With PBEsol on HSE06 geometries, we obtain for $\mathrm{B_{Si}}$–$\mathrm{V_{O}}$ in hafnon (hafnium orthosilicate) (charge +2, spin 1/2, about Cs symmetry, nucleus: Hf with 8 O at 2.10 to 2.26 Å, 4.15 Å from the atom with the most spin, mean of 2 alike) an integrated spin magnetization in the atom's Voronoi volume of -0.001 electrons.
Calculations on $\mathrm{Pd_{Hf}}$ in monoclinic hafnia in P2$_1$/c (charge -1, spin 1/2, about C1 symmetry, nucleus: Pd with 6 O at 1.97 to 2.24 Å, part of the defect and with the most spin) with PBEsol on HSE06 geometries yield an integrated spin magnetization in the atom's Voronoi volume of 0.581 electrons.
Calculations on Si on C's site next to interstitial C in C in Fd-3m (charge +1, spin 1/2, about Cs symmetry, nucleus: Si with 4 C at 1.74 to 1.78 Å, part of the defect, 2.33 Å from the atom with the most spin) with r²SCAN on HSE06 geometries yield an integrated spin magnetization in the atom's Voronoi volume of 0.027 electrons.
With r²SCAN on HSE06 geometries, we obtain for B on Si's site next to C on Si's site in 4H-SiC in P63mc (4H polytype, charge 0, spin 1/2, on the quasi-cubic site of Si and the quasi-cubic site of Si, about C1 symmetry, nucleus: C with 4 Si at 1.88 to 1.90 Å, 2.94 Å from the atom with the most spin) an integrated spin magnetization in the atom's Voronoi volume of 0.046 electrons.
Calculations on $\mathrm{Rh_{Zr}}$ in monoclinic zirconium dioxide (charge +2, spin 3/2, about C1 symmetry, nucleus: Rh with 6 O at 1.83 to 2.13 Å, part of the defect and with the most spin) with DFT-HSE06 (remark: a lower, rearranged state exists) yield an integrated spin magnetization in the atom's Voronoi volume of 1.139 electrons, a s-projected spin magnetization within the atom's PAW sphere of 0.003 electrons, a N$_p$↑ − N$_p$↓ in the atom's PAW sphere of -0.001 electrons, an integrated d spin density inside the atomic PAW sphere of 1.129 electrons and a f-electron spin density integrated over the atomic PAW sphere of 0.001 electrons.
With DD-PBE0 on HSE06 geometries, we obtain for $\mathrm{Si_{N}}$–$\mathrm{Ti_{Si}}$ in β-silicon nitride (charge 0, spin 1/2, on the N site with 3 Si at a mean 1.73 Å, about Cs symmetry, nucleus: Si with 3 N at 1.78 to 1.79 Å, 2.5 Å from the atom with the most spin) an integrated spin magnetization in the atom's Voronoi volume of -0.020 electrons.
With DFT-HSE06, we obtain for $\mathrm{Hf_{La}}$–$\mathrm{V_{O}}$ in hexagonal lanthana (charge 0, spin 1/2, on the O site with 4 La at a mean 2.39 Å, about Cs symmetry, nucleus: La with 7 O at 2.36 to 2.69 Å, 3.9 Å from the atom with the most spin, mean of 2 alike) (remark: this charge is never the stable one) an integrated spin magnetization in the atom's Voronoi volume of 0.005 electrons, an integrated d spin density inside the atomic PAW sphere of 0.003 electrons and a f-electron spin density integrated over the atomic PAW sphere of 0.001 electrons.
With DFT-HSE06, we obtain for $\mathrm{Y_{Al}}$–$\mathrm{Zn_{Al}}$ in w-aluminum nitride (charge 0, spin 1/2, about Cs symmetry, nucleus: Al with 4 N at 1.85 to 1.91 Å, 3.38 Å from the atom with the most spin, mean of 2 alike) an integrated spin magnetization in the atom's Voronoi volume of -0.002 electrons and a N$_p$↑ − N$_p$↓ in the atom's PAW sphere of -0.001 electrons.
Calculations on $\mathrm{Bi_{Si}}$ in diamond cubic silicon (charge 0, spin 1/2, about Td symmetry, nucleus: Si with 4 Si at 2.36 Å, 6.8 Å from the atom with the most spin, mean of 4 alike) with DFT-HSE06 (remark: the cell is far too small for this state) yield an integrated spin magnetization in the atom's Voronoi volume of 0.001 electrons and a s-projected spin magnetization within the atom's PAW sphere of 0.001 electrons.
With DFT-HSE06, we obtain for B on Si's site next to interstitial F in zinc-blende SiGe in F-43m (an ordered alloy, charge -1, spin 1/2, about C3v symmetry, nucleus: Si with 4 Ge at 2.40 to 2.41 Å, 3.83 Å from the atom with the most spin, mean of 3 alike) (remark: this charge is never the stable one; probably depends on the cell's size) an integrated spin magnetization in the atom's Voronoi volume of 0.007 electrons, a s-projected spin magnetization within the atom's PAW sphere of 0.001 electrons, a N$_p$↑ − N$_p$↓ in the atom's PAW sphere of -0.001 electrons and an integrated d spin density inside the atomic PAW sphere of 0.001 electrons.
With r²SCAN on HSE06 geometries, we obtain for $\mathrm{La_{Hf}}$–$\mathrm{N_{O}}$ in ordered Hf$_{0.5}$Zr$_{0.5}$O$_2$ in Pc (polar orthorhombic phase, Hf and Zr in alternate (001) planes, charge +1, spin 1/2, on the O site with 2 Hf and 2 Zr at a mean 2.19 Å, about C1 symmetry, nucleus: Hf with 6 O at 1.97 to 2.27 Å and 1 N at 2.15 Å, 2.15 Å from the atom with the most spin) (remark: this charge is never the stable one) an integrated spin magnetization in the atom's Voronoi volume of -0.007 electrons.
Calculations on $\mathrm{Si_{Ga}}$–$\mathrm{V_{P}}$ in cubic gallium(III) phosphide (charge +1, spin 1/2, about Cs symmetry, nucleus: P with 1 Si at 2.29 Å and 3 Ga at 2.39 Å, 2.29 Å from the atom with the most spin, mean of 2 alike) with DFT-HSE06 (remark: this charge is never the stable one) yield an integrated spin magnetization in the atom's Voronoi volume of 0.049 electrons, a s-projected spin magnetization within the atom's PAW sphere of 0.003 electrons, a N$_p$↑ − N$_p$↓ in the atom's PAW sphere of 0.021 electrons and an integrated d spin density inside the atomic PAW sphere of 0.003 electrons.
With DD-PBE0 on HSE06 geometries, we obtain for $\mathrm{Na_{Mg}}$–$\mathrm{Ti_{Mg}}$ in MgO (magnesia) in Fm$\bar{3}$m (charge 0, spin 1/2, about Cs symmetry, nucleus: Ti with 6 O at 1.98 to 2.12 Å, part of the defect and with the most spin) an integrated spin magnetization in the atom's Voronoi volume of 0.895 electrons.
With r²SCAN on HSE06 geometries, we obtain for $\mathrm{S_{O}}$–$\mathrm{Sn_{Si}}$ in alpha-quartz silicon dioxide in P3$_2$21 (charge -1, spin 1/2, about C1 symmetry, nucleus: Si with 4 O at 1.57 to 1.63 Å, 3.37 Å from the atom with the most spin) an integrated spin magnetization in the atom's Voronoi volume of 0.002 electrons.
Calculations on F on O's site next to Ga on Sn's site in rutile SnO2 in P42/mnm (charge +1, spin 1/2, about Cs symmetry, nucleus: Sn with 6 O at 2.05 to 2.09 Å, 4.86 Å from the atom with the most spin, mean of 2 alike) with DFT-HSE06 yield an integrated spin magnetization in the atom's Voronoi volume of 0.000 electrons.
With DFT-HSE06, we obtain for $\mathrm{N_{P}}$–$\mathrm{P_{In}}$ in zinc-blende indium(III) phosphide in F$\bar{4}$3m (charge +1, spin 1/2, about C3v symmetry, nucleus: P with 3 P at 2.26 Å, part of the defect, 3.23 Å from the atom with the most spin) (remark: this charge is never the stable one) an integrated spin magnetization in the atom's Voronoi volume of 0.043 electrons, a s-projected spin magnetization within the atom's PAW sphere of 0.017 electrons and a N$_p$↑ − N$_p$↓ in the atom's PAW sphere of 0.023 electrons.